First-principles data

When a sheet of Bi2S3 is calculated with HSE06@PBE, the computed widest DOS gap near the Fermi level E_F is 2.181 eV and the computed energy gap between occupied and unoccupied states is 2.181 eV.

When the point defect Pd(Ru) in bismuth ruthenium oxide BiRuO3 (space group R3c, No. 161) (12.5% Pd-doped) is calculated with DFT (PBEsol), the lattice parameter a is 5.741 Å, the unit-cell parameter c is 12.52 Å, the avg. dopant–NN distance (6 neighbors) is 2.137 Å and the ΔV_atom/V_atom is 1.076 %.